DFT results

Formula & Theory & Remark & Result \\
\hline
Al-terminated aluminium diboride-type AlB$_{2}$(0001) covered by Ir(001) & r2SCAN+rVV10 & this method failed its lab check & reversible work per unit area to separate the interface into two free surfaces 6.19 J/m²; W$_{adh}$ (upper limit 2 × metal surface energy) 6.19 J/m²; equilibrium wetting angle θ$_{eq}$ 42 deg \\
F-43m CdS(110) on C2/c Al2Ge2O7(110) & r2SCAN+rVV10 & - & work per unit area to separate the interface into two free surfaces 0.70 J/m²; shortest distance across the interface 2.19 Å; interface dipole potential step ΔV -0.42 eV \\
orthorhombic Bi$_{2}$MoO$_{6}$(100) covered by cubic SiGe(110) & r2SCAN+rVV10 & - & work per unit area to separate the interface into two free surfaces 1.71 J/m²; shortest distance across the interface 1.65 Å; interface dipole potential step ΔV -0.02 eV \\
cubic Rb$_{2}$S(111) covered by monoclinic TaSb$_{2}$(10$\bar{1}$) & r2SCAN+rVV10 & this method failed a lab check: work of separation & work per unit area to separate the interface into two free surfaces 0.38 J/m² \\
monoclinic BiVO4(010)/Rb2PtCl6(100) interface & r2SCAN+rVV10 & - & work per unit area to separate the interface into two free surfaces 0.25 J/m²; shortest distance across the interface 2.85 Å; interface dipole potential step ΔV 0.72 eV \\
tetragonal CuInS$_{2}$(110) covered by cubic PbTiO$_{3}$(110) & r2SCAN+rVV10 & - & work per unit area to separate the interface into two free surfaces 1.22 J/m²; shortest distance across the interface 2.20 Å; interface dipole potential step ΔV -1.17 eV \\
C2/m CuAl(001) on P42/mnm CoGa3(001) & r2SCAN+rVV10 & - & work per unit area to separate the interface into two free surfaces 2.85 J/m²; shortest distance across the interface 2.40 Å; CPD -0.17 eV \\
Pm-3m YMg(100) on I-4 ZnGa2S4(100) & r2SCAN+rVV10 & this method failed a lab check: work of separation & work per unit area to separate the interface into two free surfaces 3.16 J/m² \\
C40-type TaSi$_{2}$(11$\bar{2}$1) covered by In(101) & r2SCAN+rVV10 & - & reversible work per unit area to separate the interface into two free surfaces 1.79 J/m²; W$_{adh}$ (upper limit 2 × metal surface energy) 1.03 J/m²; equilibrium wetting angle θ$_{eq}$ 0 deg; interfacial separation 2.17 Å \\
rhombohedral BaTiO$_{3}$(11$\bar{2}$0) covered by tetragonal ZnIn$_{2}$Se$_{4}$(100) & r2SCAN+rVV10 & - & work per unit area to separate the interface into two free surfaces 0.35 J/m²; shortest distance across the interface 2.12 Å; interface dipole potential step ΔV 1.47 eV \\
MoSi-terminated W5Si3-type Mo$_{5}$Si$_{3}$(110) covered by Ag(111) & r2SCAN+rVV10 & - & reversible work per unit area to separate the interface into two free surfaces 2.67 J/m²; W$_{adh}$ (upper limit 2 × metal surface energy) 2.48 J/m²; equilibrium wetting angle θ$_{eq}$ 0 deg; interfacial separation 2.12 Å \\
hexagonal WSe$_{2}$(0001) covered by orthorhombic Cu$_{3}$Sn(100) & r2SCAN+rVV10 & this method failed a lab check: work of separation & work per unit area to separate the interface into two free surfaces 0.41 J/m² \\
rhombohedral RbHoO$_{2}$(0001) covered by tetragonal NbO$_{2}$(100) & r2SCAN+rVV10 & - & work per unit area to separate the interface into two free surfaces 0.38 J/m²; shortest distance across the interface 2.99 Å; interface dipole potential step ΔV 2.34 eV \\
tetragonal Si$_{3}$Ge(210) [diamond structure (310)] covered by rhombohedral KSmS$_{2}$(10$\bar{1}$4) & r2SCAN+rVV10 & - & work per unit area to separate the interface into two free surfaces 0.71 J/m²; shortest distance across the interface 2.24 Å; interface dipole potential step ΔV -1.14 eV \\
Pm-3m NiAl(110) on Fm-3m Na2S(111) & r2SCAN+rVV10 & this method failed a lab check: work of separation & work per unit area to separate the interface into two free surfaces 0.55 J/m² \\
tetragonal ZnSnAs$_{2}$(110) covered by orthorhombic CaBr$_{2}$(100) & r2SCAN+rVV10 & - & work per unit area to separate the interface into two free surfaces 0.46 J/m²; shortest distance across the interface 2.62 Å; interface dipole potential step ΔV 0.82 eV \\
SiO$_{2}$(101) [I$\bar{4}$2d] covered by tetragonal BaAu$_{2}$O$_{4}$(110) & r2SCAN+rVV10 & - & work per unit area to separate the interface into two free surfaces 0.79 J/m²; shortest distance across the interface 1.60 Å; interface dipole potential step ΔV -0.74 eV \\
P-6m2 WN(10-10) on P212121 GeF2(011) & r2SCAN+rVV10 & this method failed a lab check: work of separation & work per unit area to separate the interface into two free surfaces 0.30 J/m² \\
hexagonal NiAs(10$\bar{1}$0) covered by cubic MgAg(100) & r2SCAN+rVV10 & - & work per unit area to separate the interface into two free surfaces 1.80 J/m²; shortest distance across the interface 2.48 Å; CPD -1.59 eV \\
Fm-3m GdSb(100) on Ia-3d Y3Al5O12(100) & r2SCAN+rVV10 & this method failed a lab check: work of separation & work per unit area to separate the interface into two free surfaces 1.10 J/m² \\
Li(110) on MoC(10−10) (tungsten carbide structure) & r2SCAN+rVV10 & - & reversible work per unit area to separate the interface into two free surfaces 2.70 J/m²; W$_{adh}$ (upper limit 2 × metal surface energy) 1.10 J/m²; equilibrium wetting angle θ$_{eq}$ 0 deg; interfacial separation 1.63 Å \\
cubic SnF$_{3}$(100) covered by cubic SrTiO$_{3}$(100) & r2SCAN+rVV10 & - & work per unit area to separate the interface into two free surfaces 1.22 J/m²; shortest distance across the interface 1.98 Å; interface dipole potential step ΔV -3.24 eV \\
orthorhombic PtGeSe(010) covered by cubic FeRh(100) & r2SCAN+rVV10 & this method failed a lab check: work of separation & work per unit area to separate the interface into two free surfaces 2.10 J/m² \\
β-NaFeO2-type MgSiN$_{2}$(010) covered by TiN(001) & r2SCAN+rVV10 & this method failed its lab check & reversible work per unit area to separate the interface into two free surfaces 1.23 J/m²; W$_{adh}$ (upper limit 2 × metal surface energy) 1.23 J/m²; equilibrium wetting angle θ$_{eq}$ 108 deg \\